Calculated properties

InSiTe3 [#162], cobalt replacing tellurium, 1 of 18 replaced by r2SCAN+rVV10 → net spin moment of the cell 1 μB, largest spin moment on one atom 1.509 μB